{"formula": "Mg3Pt2In", "sg": "P4/mmm", "xc": "MACE-MPA-0 (machine-learned potential)", "C44 [GPa]": 29.76, "VRH Poisson's ratio": 0.341, "polycrystalline P-wave velocity [km/s]": 3.369, "shear sound speed (polycrystalline) [km/s]": 1.655, "ΘD (elastic) [K]": 210.2}
{"formula": "NbCd3", "sg": "Pm-3m", "xc": "DFT (r2SCAN)", "C44 [GPa]": 67.74, "VRH Poisson's ratio": 0.287, "polycrystalline P-wave velocity [km/s]": 4.397, "shear sound speed (polycrystalline) [km/s]": 2.405, "ΘD (elastic) [K]": 296.4}
{"formula": "Ti2SiC", "sg": "P4/mmm", "xc": "SevenNet-l3i5 (machine-learned potential)", "C44 [GPa]": 30.41, "VRH Poisson's ratio": 0.297, "polycrystalline P-wave velocity [km/s]": 7.787, "shear sound speed (polycrystalline) [km/s]": 4.187, "ΘD (elastic) [K]": 582.7}
{"formula": "Cd2Ge", "sg": "Fm-3m", "xc": "DFT-PBEsol", "C44 [GPa]": 12.46, "VRH Poisson's ratio": 0.407, "polycrystalline P-wave velocity [km/s]": 3.129, "shear sound speed (polycrystalline) [km/s]": 1.236, "ΘD (elastic) [K]": 147.4}
{"formula": "Cs2BaMnBr6", "sg": "P-3m1", "xc": "DFT-PBEsol", "C44 [GPa]": 4.33, "maximum local spin moment [μB]": 4.481, "VRH Poisson's ratio": 0.238, "polycrystalline P-wave velocity [km/s]": 2.047, "shear sound speed (polycrystalline) [km/s]": 1.200, "ΘD (elastic) [K]": 116.2}
{"formula": "Hf3ZrCN3", "sg": "P3m1", "xc": "PET-OMat-S (machine-learned potential)", "C44 [GPa]": 111.7, "VRH Poisson's ratio": 0.246, "polycrystalline P-wave velocity [km/s]": 6.011, "shear sound speed (polycrystalline) [km/s]": 3.489, "ΘD (elastic) [K]": 502.5}
{"formula": "RbBeSb", "sg": "P-6m2", "xc": "PET-OMAD-S (machine-learned potential)", "C44 [GPa]": 14.85, "VRH Poisson's ratio": 0.197, "polycrystalline P-wave velocity [km/s]": 3.917, "shear sound speed (polycrystalline) [km/s]": 2.405, "ΘD (elastic) [K]": 258.2}
{"formula": "Al8Ga", "sg": "I4/mmm", "xc": "PET-MAD-S 1.6 (machine-learned potential)", "C44 [GPa]": 29.38, "VRH Poisson's ratio": 0.352, "polycrystalline P-wave velocity [km/s]": 5.828, "shear sound speed (polycrystalline) [km/s]": 2.783, "ΘD (elastic) [K]": 369.7}
{"formula": "Ir2RhNi", "sg": "I-4m2", "xc": "PET-OMat-S (machine-learned potential)", "C44 [GPa]": 180.5, "VRH Poisson's ratio": 0.286, "polycrystalline P-wave velocity [km/s]": 5.332, "shear sound speed (polycrystalline) [km/s]": 2.921, "ΘD (elastic) [K]": 407.0}
{"formula": "V8Rh", "sg": "I4/mmm", "xc": "PET-OMat-S (machine-learned potential)", "C44 [GPa]": 44.27, "VRH Poisson's ratio": 0.369, "polycrystalline P-wave velocity [km/s]": 6.090, "shear sound speed (polycrystalline) [km/s]": 2.772, "ΘD (elastic) [K]": 391.3}
{"formula": "WRu2Co", "sg": "P4/mmm", "xc": "PET-OMat-S (machine-learned potential)", "C44 [GPa]": 203.2, "VRH Poisson's ratio": 0.271, "polycrystalline P-wave velocity [km/s]": 5.907, "shear sound speed (polycrystalline) [km/s]": 3.313, "ΘD (elastic) [K]": 461.2}
{"formula": "ZnSnPAs", "sg": "R3m", "xc": "PET-OMAD-S (machine-learned potential)", "C44 [GPa]": 22.47, "VRH Poisson's ratio": 0.283, "polycrystalline P-wave velocity [km/s]": 4.414, "shear sound speed (polycrystalline) [km/s]": 2.429, "ΘD (elastic) [K]": 281.2}